Calculated properties

Crystal & Symmetry & Case & Functional & Result & expt. \\
\hline
ordered In$_{0.5}$Ga$_{0.5}$S$_{0.5}$Se$_{0.5}$ & R3m & 2D sheet, 2L & PBE+D3(BJ) & cleavage energy 0.31 J/m2 & - \\
fcc Ti (0 0 1) & - & 10.3 Å thick film & MEAM (force field) & surface formation energy 2.48 J/m2 & Ti (phase not stated): mean surface energy 1.69 J/m² (at the melting point) \\